Calculated properties

## Al(Me-amd)(C2H5)2 adsorbed on Al/Cu-terminated η2-CuAl(001) (axes b < c < a), Me-amd: N,N'-dimethylacetamidinate
detailed balance with unit sticking on optB88-vdW//rev-vdW-DF2 results
remark: the same calculation in rev-vdW-DF2 missed its lab check on binding energies
log10 of the desorption rate constant in s⁻¹ (200 °C): 0.1
log10 of the desorption rate constant in s⁻¹ (300 °C): 3.9
log10 of the desorption rate constant in s⁻¹ (400 °C): 6.6